Calculated properties

We ran TPSS on rhombohedral Ni3Pd3In2 (space group R3m) (at 3 GPa) and found that its DOS near E_F (about ±0.2 eV) is 0.664 states/eV per atom.

We ran DFT (PBEsol) on tetragonal tricadmium silicate (space group P4/nmm) (+1% biaxial strain in the (001) plane, other dimensions held) and found that its ⟨d_NN⟩ is 1.911 Å, its minimum first-shell coordination distance d_min of Cd is 2.153 Å and its first-shell Cd bond distance (max.) is 2.492 Å.